| Formula | Case | Theory | Remark | log10 k_fwd (k_fwd in s⁻¹, adsorbed reactant) at 250 °C |
|---|---|---|---|---|
| amorphous HfO2 with adsorbed O-Ru(C6H6)(chd·H)* (OH density 6.7 per nm²) from the addition of Ru(C6H6)(chd) to O-H* with no gas-phase byproduct | reaction Ru(C6H6)(chd·H)* + H2 → Ru(chd·H)(H2)* + C6H6 (with the co-reactant's H-H bond parted), at a gas pressure of 10 Pa, in a 1.19 nm² simulation cell | transition-state theory on optB88-vdW//r2SCAN+rVV10 | not checked against measurements; a lower path may exist; a structure isn't fully relaxed; one patch of a glass that a learned potential made; the saddle may be that of another motion; with estimated vibrations | -1.9 |
| pristine (100) surface of TiN | reaction [C9H15N2]* + Ru(tmm)(CO)3 → [C9H15N2]Ru(tmm)(CO)2* + CO (Ru(tmm)(CO)3 = tricarbonyl(trimethylenemethane)ruthenium) at a full inhibitor layer of 1,3-diisopropylimidazol-2-ylidene (bound by IiPr → C9H15N2* + ½ H2; 1.7 per nm²), at a gas pressure of 10 Pa, in a 1.78 nm² simulation cell | transition-state theory on optB88-vdW//r2SCAN+rVV10 | not checked against measurements; from a constrained structure, not a true saddle; its electronic state is in doubt; with estimated vibrations | -31.8 |
| bare Ru(0001) | reaction [C5H14NSi]* + HfCp(NMe2)3 → NMe2* + [C5H14NSi]Hf(C5H5)(NMe2)2* (HfCp(NMe2)3 = (cyclopentadienyl)tris(dimethylamido)hafnium) at a full inhibitor layer of (dimethylamino)trimethylsilane (bound by SiMe3(NMe2) → SiC5H14N* + ½ H2; 1.9 per nm²), 1.57 nm² cell, gas at 10 Pa | transition-state theory on r2SCAN+rVV10 | not checked against measurements; from a constrained structure, not a true saddle; with estimated vibrations | -20.6 |
| bare W(110) | reaction C8H18O3P* + H2O → OctPO3H2 + OH* at a full inhibitor layer of octylphosphonic acid (bound by OctPO3H2 → PC8H18O3* + ½ H2; 5.4 per nm²), 1.48 nm² cell, gas at 10 Pa | transition-state theory on optB88-vdW//r2SCAN+rVV10 | r2SCAN+rVV10 missed its lab check on layers' densities and losses; with estimated vibrations | 8.9 |
| a-Al2O3 (7.2 OH/nm²) | reaction [C6H6N]* + ZnEt2 → Et* + [C6H6N]ZnEt (ZnEt2 = diethylzinc) at a full inhibitor layer of aniline (bound by aniline + OH* → C6H6N* + H2O; 4.5 per nm²), at a gas pressure of 10 Pa, in a 1.11 nm² simulation cell | transition-state theory on rev-vdW-DF2//r2SCAN+rVV10 | not checked against measurements; a higher saddle may lie on the way; one patch of a glass that a learned potential made; the slab has a lower form; with estimated vibrations | -13.9 |
| bare Cu(111) surface | reaction [C6H6N]* + Ru(EtCp)(dmpd) → dmpd* + [C6H6N]Ru(EtCp) (Ru(EtCp)(dmpd) = (2,4-dimethylpentadienyl)(ethylcyclopentadienyl)ruthenium) at a full inhibitor layer of aniline (bound by aniline → C6H6N* + ½ H2; 5.4 per nm²), at a gas pressure of 10 Pa, in a 1.48 nm² simulation cell | transition-state theory on optB88-vdW//r2SCAN+rVV10 | not checked against measurements; a surface atom is drawn up, over an unknown barrier; from a constrained structure, not a true saddle; with estimated vibrations | -19.2 |
| amorphous SiO2 with 4.1 OH per nm² | reaction O-H* + RuCpEt(CO)2 → O-RuEt(CO)2* + CpH (RuCpEt(CO)2 = dicarbonyl(cyclopentadienyl)(ethyl)ruthenium) at a full inhibitor layer of bis(dimethylamino)dimethylsilane (bound by SiMe2(NMe2)2 + H* → SiC4H12N* + C2H7N; 2.1 per nm²), less one molecule per cell,, 1.45 nm² cell, gas at 10 Pa | transition-state theory on HSE06-D3(BJ)//r2SCAN+rVV10 | not checked against measurements; one patch of a glass that a learned potential made; the reference layer relaxed to a lower form; the slab has a lower form; with estimated vibrations | -8.9 |
| β-Si3N4(0001) with 6.0 OH and 6.0 NH per nm² | reaction N-H* + Ru(C6H6)(chd) → N-Ru(chd)(C6H6·H)* (Ru(C6H6)(chd) = (benzene)(1,3-cyclohexadiene)ruthenium), 1.50 nm² cell, gas at 10 Pa | transition-state theory on rev-vdW-DF2//r2SCAN+rVV10 | this method missed its lab check on sticking probabilities; a lower path may exist; a structure isn't fully relaxed; other bonds change too; the saddle may be that of another motion; the slab has a lower form; with estimated vibrations | -19.7 |